Simulation summary

## Cd₃HgZn₂Te₆ (P3m1)
GGA-PBEsol results
remark: without LO-TO splitting
highest zone-center phonon: 188 cm-1

## TiRu2RhAl2 (Cmmm), +1.2% uniaxial strain along [010]
GGA-PBEsol results
remark: without LO-TO splitting
highest zone-center phonon: 339 cm-1

## TiCrNiAl (F4̄3m), uniaxial strain ∥ [001]: -2.4%
GGA-PBEsol results
remark: without LO-TO splitting
highest zone-center phonon: 344 cm-1

## KAgSiF₆ (P312), with the lattice vectors of RbAgSiF₆
GGA-PBEsol results
remark: without LO-TO splitting
highest zone-center phonon: 678 cm-1